1. CuCrO2 (C2/m), neutral H interstitial, 32-atom cell: M06-2X (remark: doubtful) calculated widest gap near the Fermi level 4.719 eV; vs observed: undoped CuCrO2 (R-3m): band gap 3.2 eV
2. Mg<sub>2</sub>Ga (P-62m): DFT-LDA density of states within about 0.4 eV of the Fermi level 0.318 states/eV per atom
3. CrPtPdNi (F222), Pd<sub>Cr</sub>[0] center, 32-atom cell: r2SCAN meta-GGA (remark: doubtful) density of states within about 0.4 eV of the Fermi level 0.961 states/eV per atom, spin polarisation near the Fermi level 5.58 %, net spin moment of the cell 3.724 μB, largest spin moment on one atom 3.154 μB
4. (110)-oriented Sc<sub>5</sub>SnBi<sub>4</sub> surface (I4/m), 13.2 Å film: r²SCAN+SOC (remark: doubtful: it includes the strain energy of another functional's geometry) surface energy 0.8 J/m2
5. RbFeSe2 (C2/c), neutral Se vacancy, 32-atom cell: r2SCAN meta-GGA mean outward shift of the defect site's first shell of neighbours 0.424 Å, largest shift of a host atom 0.440 Å
6. Li<sub>3</sub>BaTa<sub>4</sub>O<sub>12</sub> (Im-3): DFT (PBEsol) (remark: doubtful: the average over energy may be far from the value at the Fermi level itself, and can even change the other way) density of states within about 0.4 eV of the Fermi level 0.137 states/eV per atom
7. Mg<sub>8</sub>In<sub>3</sub> (C2/m): DFT (PBEsol) volume 22 Å³/atom
8. (010)-oriented RbNa<sub>2</sub>AuO<sub>2</sub> surface (Pnnm), 10.1 Å film: HISS+SOC ionization energy 3.6 eV
9. Cd5B3O9F (Cm), neutral B vacancy (site 2 of 2), 36-atom cell: DFT (PBEsol) net spin moment of the cell 1 μB, largest spin moment on one atom 0.315 μB
10. (110)-oriented MgAgBi surface (F-43m), 11.7 Å film: MVS work function 4.1 eV
11. Al<sub>2</sub>AsSb (I-42d): DFT (PBEsol) elastic constant C13 46.94 GPa, elastic constant C33 92.07 GPa, elastic constant C44 43.53 GPa, Poisson's ratio (Hill average) 0.271, Vickers hardness (empirical estimate) 5.076 GPa
12. NiSnO3 (R-3), (0001) surface, 9.2 Å film: rigid-ion Morse (force field) surface energy 2.7 J/m2
13. TiMn<sub>2</sub>S<sub>6</sub>, Vac<sub>Mn</sub>[0] center in a sheet, 27-atom cell: r²SCAN+rVV10 net spin moment of the cell 15 μB, largest spin moment on one atom 3.283 μB
14. InGa<sub>3</sub>P<sub>2</sub>As<sub>2</sub> (Pmm2), Vac<sub>P</sub>[0] center (next to 2 Ga and 2 In), 32-atom cell: DD-r²SCANH (remark: doubtful) net spin moment of the cell 0.500 μB, largest spin moment on one atom 0.071 μB
15. MnTa<sub>2</sub>F<sub>12</sub>, 2D form: HSE06 hybrid DFT calculated widest gap near the Fermi level 5.506 eV, calculated gap between filled and empty levels 5.506 eV, largest spin moment on one atom 4.662 μB
16. Na<sub>2</sub>LiRhH<sub>6</sub> (P-3m1), Cd<sub>Na</sub> center, 1 in 6: HSE06 hybrid DFT calculated widest gap near the Fermi level 3.324 eV, calculated gap between filled and empty levels 0.000 eV